formula & case & method & remark & result \\
\hline
stack of MoS2, MoS2 and WS2 (bottom to top) in AbA BcB CaC stacking & stacking order: bottom → top, anions: uppercase, in-plane lattices: strained to match & optB86b-vdW & not checked against measurements & interlayer distance between the facing atomic planes of layers 1 and 2 from the bottom 3.035 angstrom; interlayer distance between the facing atomic planes of layers 2 and 3 from the bottom 3.057 angstrom \\
Pd lattice-matched in-plane to an Ta(100) substrate & - & RPBE & the same calculation in r2SCAN+rVV10 missed its lab check on wetting; this method wrongly makes the bulk metal magnetic & formation energy per atom of monolayer 1 relative to the unstrained bulk metal (negative = wetting) -1.47 eV; film growth energy per atom for monolayer 2, referenced to the relaxed bulk metal -0.30 eV; film growth energy per atom for monolayer 3, referenced to the relaxed bulk metal 0.17 eV; surface energy change Δγ at 1 ML, with the film metal referenced to its bulk -2.11 J/m2 \\
amorphous InGaZnO$_{4}$ with a low mass density of 5.53 g cm⁻³ & O atom (bonded to 1 In, 1 Ga and 1 Zn; 2.96 Å from the defect) at an O vacancy holding one H (charge -1; as H on metal; the missing O was bonded to 1 Ga and 2 Zn; nearest metals Zn at 1.8 Å, Zn at 2.5 Å, Ga at 2.7 Å, Zn at 3.4 Å and Ga at 3.8 Å) & r2SCAN meta-GGA & such values missed their lab check; a learned potential made the glass; metals trap two of the electrons, and in HSE06 such forms are almost never as stable as charge +1 & electric quadrupole coupling constant C_Q of the O-17 nucleus 3.59 MHz; η$_{Q}$ 0.72 \\
interstitial F in amorphous In-Ga-Zn oxide (In:Ga:Zn = 3:1:1) & at a site where it rests at charge -1 as a fluoride ion, with F bonded to In at 2.20 Å, In at 2.23 Å, Zn at 2.25 Å, Fermi level at the conduction band minimum, against ½F2 & HSE06 hybrid DFT & a learned potential made the glass; not checked against measurements; one site in one model & formation energy at charge -1 -2.59 eV \\
amorphous In-Ga-Zn-O (In:Ga:Zn = 10:1:1) & O atom (neighbours Ga at 1.86 Å (which has 4 O), In at 2.05 Å (5 O), In at 2.28 Å (6 O), In at 2.57 Å (6 O); 2.08 Å from the defect) at an O vacancy (charge +2; the missing O was bonded to 2 In and 1 Ga; nearest metals In at 2.0 Å, In at 2.2 Å, Ga at 2.3 Å, In at 3.6 Å and Zn at 3.8 Å) & r2SCAN with a full core hole & such values missed their lab check; a learned potential made the glass; includes a lasting rearrangement of the glass & defect-induced shift of the same atom's O K-edge onset -0.67 eV; O K-edge XANES centroid shift (same atom, with defect minus without) 0.08 eV \\
N occupying the oxygen site in amorphous 2:1:2 In-Ga-Zn oxide & O site, d(O–Zn) = 2.03, 2.08 Å and d(O–In) = 2.11, 2.25 Å in the defect-free cell, E$_{F}$ = E$_{CBM}$, chemical potentials from ½N$_{2}$ and ½O$_{2}$ & HSE06 (relaxed in HSE06) & a learned potential made the glass; not checked against measurements, and a related check on crystals missed; one site in one model; the glass itself moved as HSE06 relaxed it & formation energy at charge +1 5.29 eV; formation energy at charge -1 3.89 eV \\
wurtzite AlN with Ca on 8.33% of the cation sites and Ti on 8.33% of the cation sites & (0001) film at -3% biaxial strain, one quasi-random Al40Ca4Ti4N48 cell & r2SCAN+rVV10 & this method missed its lab check & thickness-mode electromechanical coupling coefficient kt² 3.0 % \\
Rh(211) with adsorbed SiO & - & detailed balance with unit sticking on rev-vdW-DF2 & this method missed its lab check on binding energies & log10 of the thermal desorption rate constant k$_{des}$ in s⁻¹ at 200 °C -24.6; log10 of the thermal desorption rate constant k$_{des}$ in s⁻¹ at 300 °C -17.4; log10 of the thermal desorption rate constant k$_{des}$ in s⁻¹ at 400 °C -12.4 \\
Si(100) (2×1) reconstructed surface with every dimer atom capped by one H & reaction SiH2I2 → SiH2I* + I* (opening one of the surface's Si-Si bonds), 1.18 nm² supercell & HSE06-D3(BJ)//r2SCAN+rVV10 & r2SCAN+rVV10 missed its lab check on barriers & energy barrier with respect to the adsorbed state 1.83 eV; E$_{TS}$ relative to the separated reactants 1.21 eV \\
amorphous In-Ga-Zn-O (In:Ga:Zn = 1:1:2) & Zn atom (bonded to 3 O; 3.41 Å from the defect) at interstitial H (charge -1; as H on metal; nearest metals Ga at 1.7 Å, In at 1.9 Å, Zn at 2.7 Å, In at 3.1 Å and Zn at 3.2 Å) & LAK on r2SCAN geometries & such values missed their lab check; a learned potential made the glass; usually not the lowest form at this charge & ⁶⁷Zn quadrupole coupling constant (C_Q) 42.6 MHz \\
Cl substituting for Ti at the coincidence interface of C54 TiSi2(001) with bcc Ta(110) & solute coverage of one atom per 1.18 nm², 6 surface cells matched to 15, twisted by 10.7°, Ta under 1.6% and 0.2% strain, shortest axis taken as a and longest as c & DFT (PBEsol) & the same calculation in r2SCAN missed its lab check; an idealized interface, with no sites tried inside the Ta; the conductor would break within itself first & Rice-Wang embrittlement energy per solute atom, signed negative for embrittlers and positive for cohesion enhancers, solute ending up on the Ta fracture surface -3.60 eV \\
thermal ALD, film: NiSi$_{2}$, starting surface: NiSi$_{2}$(111), Si-terminated, pulse sequence: Ni(CO)$_{4}$, Si$_{2}$H$_{6}$ & doses: 10 Pa for 2 s then 100 Pa for 10 s, with 5 s purges & a mean-field microkinetic model on r2SCAN+rVV10//rev-vdW-DF2 (worse than guessing on published processes) & this model missed its lab check; growth from the precursor alone may be false; the model has no sink for the precursor's carbon, so any that stays limits growth; unlimited, CVD-like growth from an endless supply of gas & net growth per cycle (GPC) of Ni at 400 °C 8.1 atoms/nm²; net growth per cycle (GPC) of Si at 400 °C 16 atoms/nm² \\
cyclo[CH2CH2CH2CHCH] adsorbed on Si-terminated C49-TiSi2(021) (axes a < c < b) & - & r2SCAN+rVV10//rev-vdW-DF2 & the same calculation in rev-vdW-DF2 missed its lab check & adsorbate binding energy (negative = attractive) -1.45 eV; formation energy (reference species: CH$_{4}$(g), H$_{2}$(g)) 3.98 eV \\
isolated neutral Zr–Sb atom pair & lowest-energy electronic state found & scalar-relativistic r2SCAN & - & E(HOMO) at a distance of 0.35 Å -4.66 eV; E(HOMO) at a distance of 0.4 Å -3.71 eV; E(HOMO) at a distance of 0.45 Å -3.30 eV; E(HOMO) at a distance of 0.5 Å -4.05 eV; E(HOMO) at a distance of 0.6 Å -4.06 eV; E(HOMO) at a distance of 0.7 Å -4.39 eV \\
the gas-phase oxidative addition CuI + HCl → CuHClI & - & transition-state theory with Eckart tunneling on r2SCAN-D4//ωB97X-D3(BJ) & the same calculation in ωB97M-V missed its lab check on rates; needs a change of spin, so may be far slower; may be far slower at low pressure; a path in another spin may be far faster & log10(k$_{∞}$/cm³ molecule⁻¹ s⁻¹) at 100 °C on the triplet surface -34.7; log10(k$_{∞}$/cm³ molecule⁻¹ s⁻¹) at 200 °C on the triplet surface -29.7; log10(k$_{∞}$/cm³ molecule⁻¹ s⁻¹) at 300 °C on the triplet surface -26.4; log10(k$_{∞}$/cm³ molecule⁻¹ s⁻¹) at 400 °C on the triplet surface -24.1 \\
vacuum-separated ZrO$_{2}$ (100) slab containing 6 cation planes and constructed from the nonpolar orthorhombic structure (space group Pbcn) & orientation given in the axes of a 5.0 × 5.6 × 5.2 Å cell, both faces clean & LDA on r2SCAN+rVV10 geometries & not checked against measurements; the Pbcn crystal isn't quite a minimum; it may have no barrier to the lower form; only metastable & surface formation energy (mean of both faces) 2.2 J/m2; ΔE vs. bulk monoclinic (P21/c) 852.5 meV per cation; magnitude of the vacuum potential step across the slab 0.04 eV \\